r2SCAN predicts that Au on Ti's site at the I2 stacking fault on (0001) in Ti (P63/mmc) (remark: not checked against measurements; this method probably overstates the magnetism) has a segregation energy at the site closest to the fault plane (negative = bound) of -0.325 eV.